MACE-MPA-0 (machine-learned potential) run on rhombohedral Al2GaIn2N5 (R-3m) (remark: without LO-TO splitting) finished: top zone-centre optical mode = 647 cm-1
HSE06+D3(BJ) run on tetragonal BiI2O2Y (P4mm), +3% (001) biaxial strain, out-of-plane dimension fixed finished: lowest ω_opt(Γ) (< 0 if imaginary) = 32.41 cm-1
r2SCAN meta-GGA run on cubic Ir2ZnZr (Fm-3m), same cell size and shape as ZrCu2Zn (remark: doubtful) finished: electron-phonon coupling constant λ = 0.038, electron MFP at room temperature = 73.61 nm
TM run on tetragonal IrPd2Zn (I4/mmm) finished: average DOS within approximately ±0.2 eV of the Fermi level = 1.179 states/eV per atom, mean Fermi speed = 2.086 10⁵ m/s
GGA-PBEsol run on monoclinic Ba2CaO3 (C2/c) finished: calculated min. direct gap = 3.158 eV
r2SCAN meta-GGA run on In5Ga2N7 (I-4m2) (remark: without LO-TO splitting) finished: top zone-centre optical mode = 635 cm-1
GGA-PBEsol run on monoclinic Cl2I2Li3Na (C2) finished: lattice constant a = 13.01 angstrom, unit cell dimension b = 5.993 angstrom, lattice parameter c = 6.219 angstrom, calculated density = 2.778 g/cc, nearest-neighbor distance averaged over all atoms = 2.493 angstrom, β (conventional cell) = 114.6 °
r2SCAN meta-GGA run on tetragonal AuCMnSc2 (P4/mmm), under 2 GPa (remark: not the ground state) finished: average volume per atom = 15.9 Å^3/atom